- orthorhombic Cu₂CdSiS₂Te₂ [Fmm2, orthorhombic], at 2 GPa: DFT-PBEsol (remark: without LO-TO splitting) highest-frequency Γ mode without LO–TO splitting 441 cm^-1
- Mg3CuS3Se [Cm]: DFT-HSE06 D(E) averaged from about 0.2 eV below to about 0.2 eV above EF 0.324 states/eV per atom